Calculated properties

According to r²SCAN, a germanium dangling bond back-bonded to three O atoms with an F atom added, near the interface of GeO2 on germanium(001) (3.6 Å deep in a-GeO2, measured from interface 2) (remark: one site in one model; shallow levels aren't counted; a lower structure may be missing) has a stable charge across the gap of Ge of 0.00 e.
At the r²SCAN level, interstitial H near the interface of pseudomorphic Ge on Si(001) (6.8 Å deep in the Si from interface 1, bonds to 2 Si at charge +1 vs. 1 Si at charge -1) (remark: one site in one model; shallow levels aren't counted) shows a stable charge across the gap of Ge of -1 e.
According to HISS, near-interfacial oxygen vacancy in the HfO2/Ge(001) system (bottom Ge(001)/a-HfO2 interface #2, 2.3 Å into the a-HfO2, site bonded to 3 Hf) (remark: one site in one model; shallow levels aren't counted; a lower structure may be missing) has a stable charge across the gap of Ge of 2 e.